{"formula": "cubic ScAgCuGa", "sg": "F-43m, No. 216", "xc": "DFT (PBEsol)", "remark": "without LO-TO splitting", "highest Γ-point phonon frequency [cm⁻¹]": 237}
{"formula": "monoclinic K2TeSOF4", "sg": "Cm, No. 8", "case": "at the lattice parameters of Rb2TeSOF4", "xc": "OFR2", "calculated minimum vertical band gap [eV]": 2.066}